Computed values

1. SrMg2Ag (No. 63): r²SCAN SC transition temperature (mu star = 0.10) 0.00 K, SC transition temperature (mu star = 0.16) 0.00 K
2. CaNiGa2 (No. 63): r²SCAN SC transition temperature (mu star = 0.10) 0.57 K, SC transition temperature (mu star = 0.16) 0.00 K
3. LaZn2 (No. 74): r²SCAN SC transition temperature (mu star = 0.10) 7.3 K, SC transition temperature (mu star = 0.16) 4.9 K
4. LaNi2In (No. 51): r²SCAN SC transition temperature (mu star = 0.10) 0.38 K, SC transition temperature (mu star = 0.16) 0.00 K
5. BiCu3Se4 (I-42m): PBEsol with spin–orbit coupling SC transition temperature (mu star = 0.10) 0.90 K, SC transition temperature (mu star = 0.16) 0.26 K
6. HfTi2N (No. 65): r²SCAN SC transition temperature (mu star = 0.10) 0.00 K, SC transition temperature (mu star = 0.16) 0.00 K
7. Ta4NbW (No. 123): PBEsol with spin–orbit coupling SC transition temperature (mu star = 0.10) 5.2 K, SC transition temperature (mu star = 0.16) 2.6 K
8. β1-NiZn (P4/mmm): r²SCAN SC transition temperature (mu star = 0.10) 0.00 K, SC transition temperature (mu star = 0.16) 0.00 K
9. CaPdPb (No. 189): PBEsol with spin–orbit coupling SC transition temperature (mu star = 0.10) 0.00 K, SC transition temperature (mu star = 0.16) 0.00 K
10. CaPt3P (No. 129): PBEsol with spin–orbit coupling SC transition temperature (mu star = 0.10) 5.6 K, SC transition temperature (mu star = 0.16) 3.4 K
11. Y3Cu4Si4 (No. 71): r²SCAN SC transition temperature (mu star = 0.10) 0.00 K, SC transition temperature (mu star = 0.16) 0.00 K
12. LaY2Ni4Al2 (No. 12): r²SCAN SC transition temperature (mu star = 0.10) 0.71 K, SC transition temperature (mu star = 0.16) 0.11 K